Computed values

1. Sc2SeTe2, free-standing 2D crystal, -2.4% uniaxial strain in its plane, at right angles to a shortest lattice vector: GGA-PBE (remark: doubtful) electron affinity (EA) 4.7 eV
2. rhombohedral PbCd2I6 (space group R3m): MACE-MPA-0+D3(BJ) (machine-learned potential) ΔE_f -0.9 eV/atom
3. NbWSSe3 (space group P3m1), +1% biaxial strain in the (0001) plane: GFN1-xTB (tight binding) density of states within about 0.2 eV of the Fermi energy 0.784 states/eV per atom, E(ε) − E(0) 1.505 meV/atom, mean in-plane stress σ_∥ (positive = tensile) 1.445 GPa
4. orthorhombic ordered Ge0.5Si0.5O2 (space group Cmmm), +3% uniaxial strain along [010], other dimensions held: GGA-PBE (remark: without LO-TO splitting) highest optical phonon frequency at Γ 815 cm⁻¹
5. MgO, free-standing 2D crystal: DFT-LDA electron affinity (EA) 1.7 eV
6. rhombohedral LaFeO3: PBE+U unit-cell edge length a 5.632 angstrom, c lattice constant 13.55 angstrom
7. orthorhombic ordered Ge0.25Si0.75C (space group Pmm2), at 1 GPa: r²SCAN+rVV10 theoretical bandgap 0.0 eV
8. cubic NaLiSiH6 (space group F-43m), +1% uniaxial strain along [111]: r²SCAN E(ε) − E(0) -0.047 meV/atom, axial stress under uniaxial loading (tensile positive) 0.593 GPa
9. tetragonal Fe2Sb (space group P4/nmm): r²SCAN density of states within about 0.2 eV of the Fermi energy 0.454 states/eV per atom, degree of spin polarisation around E_F -23.69 %, largest local magnetic moment (spin contribution) 2.853 Bohr magnetons
10. cubic HfCr3N4 (space group Pm-3m): r²SCAN (remark: not the ground state) C44 163.6 GPa, largest local magnetic moment (spin contribution) 2.873 Bohr magnetons, isotropic Poisson ratio (VRH) 0.211, longitudinal sound velocity v_l (polycrystalline) 7.857 km/s, S-wave velocity of the polycrystalline material 4.757 km/s, Debye temperature derived from elastic moduli 729.1 K
11. monoclinic ordered In0.75Ga0.25P0.5As0.5 (space group Cm), +2% biaxial strain in the (001) plane: PBE0 (remark: doubtful: the step to a band edge, which was taken from another method's bands, may not hold here) theoretical bandgap 0.8 eV
12. rhombohedral YAlO3 (space group R-3c), +0.75% biaxial strain in the (0001) plane: r²SCAN lowest ω_opt(Γ) (< 0 if imaginary) 57.08 cm⁻¹